Computed values

AuAlS2 (P63/mmc) by r2SCAN with spin–orbit coupling -> ratio of electrical conductivity to relaxation time at 900 K without doping 0.00015 ×10¹⁸ per Ω m s
Cu(111)/AlPO4(10−12) (berlinite type) stack by r2SCAN+rVV10 (remark: this method failed a lab check: a work of adhesion's change between two substrates) -> interfacial cleavage energy 0.63 J m-2, min(W_sep, 2γ_metal) 0.63 J m-2, contact angle θ 131 °
ammonium lanthanum sulfate (P21/m), negative charge carriers (e⁻) by HSE06 with spin–orbit coupling -> absolute Seebeck coefficient S(T = 300 K) at doping level N = 1e+18 cm⁻³ -524 μV/K, absolute Seebeck coefficient S(T = 300 K) at doping level N = 1e+19 cm⁻³ -331 μV/K, absolute Seebeck coefficient S(T = 300 K) at doping level N = 1e+20 cm⁻³ -175 μV/K, absolute Seebeck coefficient S(T = 300 K) at doping level N = 1e+21 cm⁻³ -83 μV/K
h-boron nitride (P63/mmc), C–vacancy defect pair (C_N–Vac_N) by DFT-r2SCAN (remark: C_N–v_N(-1) is lower with its parts further apart) -> (-1/-2) charge transition level above the VBM 4.78 eV
Bi4Te3S3 (R3m), holes in the valence band by r2SCAN with spin–orbit coupling (remark: The undoped crystal's own electrons and holes change the coefficient by 10 μV/K or more up to 10¹⁹ per cm³ at 300 K, up to 10²⁰ at 600 K and up to 10²⁰ at 900 K, and the second set's often at heavier doping and lower temperature too. Those values, of which some even have their sign reversed, hang on the gap, and on giving electrons and holes the same relaxation time. r2SCAN usually makes a gap too narrow. HSE06 gives these bands a gap of 0.03 eV) -> absolute Seebeck coefficient S(T = 300 K) at doping level N = 1e+21 cm⁻³ 39 μV/K
BaMg2NiGa (P4/mmm) by DFT-r2SCAN -> Mg quadrupolar coupling magnitude 17.4 MHz, highest NQR transition frequency for Mg 5.15 MHz, Vzz(Ni) 0.65 ×10²¹ V/m², electric field gradient asymmetry η at the nickel nucleus 0.00, Ni quadrupolar coupling magnitude 2.56 MHz, highest NQR transition frequency for Ni 1.28 MHz
LaIr3Sn2 (P6/mmm) by DFT-r2SCAN -> Vzz(Ir) 8.15 ×10²¹ V/m², electric field gradient asymmetry η at the iridium nucleus 0.61
Ti2PtCu2AuZn2 (P-4m2) by DFT-r2SCAN -> Vzz(Au) -0.71 ×10²¹ V/m², electric field gradient asymmetry η at the gold nucleus 0.00, Au quadrupolar coupling magnitude 9.46 MHz, highest NQR transition frequency for Au 4.73 MHz
Sr2MnF6 (P42/mnm) by r2SCAN with spin–orbit coupling -> magnetocrystalline anisotropy constant -0.0017 MJ/m³, anisotropy energy E_ani -0.0017 meV per magnetic atom
Rb2K2RhO4 (C2/m) by r2SCAN with spin–orbit coupling -> magnetocrystalline anisotropy constant 1.05 MJ/m³, anisotropy energy E_ani 1.2 meV per magnetic atom
Sc2ZrCo2 (C2/c) by r2SCAN with spin–orbit coupling -> magnetocrystalline anisotropy constant 0.080 MJ/m³, anisotropy energy E_ani 0.022 meV per magnetic atom
TlCuHfSe3 (Cmcm) by r2SCAN with spin–orbit coupling (remark: The undoped crystal's own electrons and holes change the coefficient by 10 μV/K or more up to 10¹⁸ per cm³ at 600 K and up to 10¹⁹ at 900 K, and the second set's often at heavier doping and lower temperature too. Those values hang on the gap, and on giving electrons and holes the same relaxation time. r2SCAN usually makes a gap too narrow. HSE06 gives these bands a gap of 1.19 eV) -> intrinsic σ/τ along c at 300 K 3.4e-06 ×10¹⁸ per Ω m s